Calculated properties

amorphous HfO2 surface with an OH density of 6.7 nm⁻², (dimethylamino)dimethyl(3,3,3-trifluoropropyl)silane adsorbed, cell footprint 1.19 nm² by ωB97M-V//r2SCAN+rVV10 (remark: not checked against measurements; one patch of a glass that a learned potential made) -> molecular adsorption energy (negative if bound) -1.51 eV
Ru (0001), bare, reaction C3H8ClSi* + H2O → SiMe3Cl + OH* at a full inhibitor layer of chlorotrimethylsilane (bound by SiMe3Cl → SiC3H8Cl* + ½ H2; 2.5 per nm²), supercell area 1.57 nm², p_gas = 10 Pa by transition-state theory on rev-vdW-DF2//r2SCAN+rVV10 (remark: r2SCAN+rVV10 missed its lab check on layers' densities and losses; a barrierless path may exist; a higher saddle may lie on the way; includes a rearrangement of the surface; other bonds change too; some of the layer's molecules broke further as it was packed) -> activation energy of the reaction from the adsorbed state, from the local Arrhenius slope at 250 °C 0.31 eV, log10 of the surface reaction rate constant relative to the adsorbed state, k in s⁻¹, T = 250 °C 9.5
non-crystalline Si3N4 with 4.3 surface NH2 and 4.3 surface NH per square nanometer, H2O adsorbed on a full inhibitor layer of 2,2,6,6-tetramethyl-3,5-heptanedione (enol) (bound by Hthd + NH2* → C11H19O2* + NH3; 1.7 per nm²), supercell area 1.16 nm², p_gas = 10 Pa by transition-state theory on rev-vdW-DF2//r2SCAN+rVV10 (remark: r2SCAN+rVV10 missed its lab check on layers' densities and losses; one patch of a glass that a learned potential made; the slab has a lower form) -> common logarithm of the fraction of sites occupied by the intact molecule at equilibrium at 250 °C, disregarding reactions -9.3
W (110), bare, tetrakis(dimethylamido)hafnium adsorbed on a full inhibitor layer of phenol (bound by phenol → C6H5O* + ½ H2; 2.7 per nm²), less one molecule per cell,, cell footprint 1.48 nm² by rev-vdW-DF2//r2SCAN+rVV10 (remark: not checked against measurements; its electronic state is in doubt) -> molecular adsorption energy (negative if bound) -0.87 eV